{"compound": "Si(100) 2×1 with both atoms of every dimer bearing one F", "system": "etch step (*Si)2(*SiF)Si• + IF5(g) → (*Si)2(*SiF)SiF + IF4(g) (the dangling bond taking F from IF5), surface unit cell of 1.18 nm²", "method": "transition-state theory on r2SCAN+rVV10", "remark": "this method missed its lab check on barriers; semilocal DFT tends to lower or remove radicals' barriers", "log10 of the reaction rate per free site (s⁻¹) from the gas at 1 Torr and 250 °C": 4.0, "log10 of the reaction rate per free site (s⁻¹) from the gas at 1 Torr and 600 °C": 3.3, "log10 of the unimolecular rate constant in s⁻¹ at 25 °C, adsorbed state to transition state": 8.4, "log10 of the unimolecular rate constant in s⁻¹ at 250 °C, adsorbed state to transition state": 10.5, "log10 of the unimolecular rate constant in s⁻¹ at 600 °C, adsorbed state to transition state": 11.5}